Compound & Symmetry & Case & Method & Remark & Result \\
\hline
(100) Co3PtPd2 surface & C2/m & 5.5-Å-thick slab & r2SCAN & - & average distance from each atom to its closest neighbor 2.523 Å; slab thickness between the outermost nuclei 3.749 Å; shortest nearest-neighbor distance 2.504 Å \\
InGeS3 & - & Zn substituting for In in a sheet, 1 in 8 & HISS & doubtful: the k-mesh, or the interpolation on it, may be too coarse & calculated largest Eg near the Fermi energy 2.628 eV \\
BaLa2Zn3 & P4/mmm & (110) surface, 5.3 Å film & r²SCAN+SOC & doubtful & DOS within ~0.2 eV of EF 1.117 states/eV per atom \\
Zr5In3 & P6_3/mcm & neutral In antisite on the Zr site (In_Zr) (8-fold site), 32-atom cell, Zr-rich growth conditions & PBEsol & - & ΔEf 1.48 eV \\